DFT results

SrRh₆As₄ (P6̄m2, no. 187)
functional: r2SCAN meta-GGA
main component Vzz of the EFG tensor at Sr: -1.76 ×10²¹ V/m²
quadrupole asymmetry parameter for strontium: 0.00
Sr NQCC (absolute value): 13.0 MHz
highest pure quadrupole resonance frequency of strontium: 2.17 MHz